the reaction HCl* → Cl* + H* on Si-terminated tetragonal MoSi2(112) precovered with 8.1 Cl per nm² (1.24 nm² of surface per periodic cell) was studied in RPBE//rev-vdW-DF2 (remark: the surface itself rearranges; the layer rearranges into a lower form than its reference; the layer has a lower arrangement that the search missed; counts from the reactant's rearranged layer; the top may be too high, as its layer is in a higher form than the reactant's; may include a further rebuilding of the surface), where its transition-state energy relative to the adsorbed reactant equals 1.59 eV. the decomposition of surface-bound CHCF to surface-bound CCF and hydrogen adatom on Ir(111) was studied in r²SCAN+rVV10//rev-vdW-DF2 (remark: the same calculation in rev-vdW-DF2 missed its lab check), where its transition-state energy relative to the adsorbed reactant equals 1.49 eV and its transition-state energy referenced to the vapour-phase reactant equals -2.62 eV. the loss of one CH3CH(CH2)CH3 ligand from Al(CH3CH(CH2)CH3)3F* to form Al(CH3CH(CH2)CH3)2F* + CH3CH(CH2)CH3* on the Al-terminated RuAl(100) facet was studied in rev-vdW-DF2 (remark: this method missed its lab check; only an estimate, as no saddle converged), where its transition-state energy relative to the adsorbed reactant equals 0.94 eV. Within rev-vdW-DF2, Mo–H bond cleavage in adsorbed MoH on Mo(321), leaving Mo* and H* (remark: this method missed its lab check) is found to have a transition-state energy relative to the adsorbed reactant of 0.13 eV. Within optB88-vdW//rev-vdW-DF2, the decomposition of surface-bound CH3CNHCH3 to surface-bound CH3CNHCH2 and hydrogen adatom on Ru(10-15) (remark: the same calculation in rev-vdW-DF2 missed its lab check) is found to have a transition-state energy relative to the adsorbed reactant of 0.72 eV. W(CO)_ads → W_ads + CO_ads on tungsten (110) was studied in rev-vdW-DF2 (remark: this method missed its lab check), where its transition-state energy relative to the adsorbed reactant equals 0.12 eV. breakdown of Hf(HBr)NBr already adsorbed on Hf/N-terminated HfN(100) into HfNBr* and HBr* was studied in optB88-vdW//rev-vdW-DF2 (remark: the same calculation in rev-vdW-DF2 missed its lab check; the program warned about an electronic state; freeing the products takes more than this barrier; a reactant or product has no intact minimum; further bonds break past the saddle), where its transition-state energy relative to the adsorbed reactant equals 0.21 eV. the reaction Rh(EtCp)(cod)* → Rh(cyclo[C(CHCH3)CHCHCHCH])(cod)* + H* on Rh(111) (cod: 1,5-cyclooctadiene) was studied in r²SCAN+rVV10//rev-vdW-DF2 (remark: the same calculation in rev-vdW-DF2 missed its lab check; the slab's lower magnetic state isn't used), where its transition-state energy relative to the adsorbed reactant equals 0.25 eV and its transition-state energy referenced to the vapour-phase reactant equals -1.71 eV.